Computed values

Q: What does r2SCAN shifted to the HSE06 gap+SOC give for BiInSn<sub>2</sub>Te<sub>5</sub> (Cmc2<sub>1</sub>)?
A: The refractive index along the a axis at 589 nm is 4.37, the index of refraction for b-polarized light (589 nm) is 4.53 and the RI at 589 nm (along c) is 4.19.

Task: estimate the r2SCAN+U shifted to the HSE06 gap result for AgMnScCl<sub>6</sub> (P-31c).
Answer: refractive index at 589 nm (E ⊥ c) 1.92 and RI at 589 nm (along c) 1.91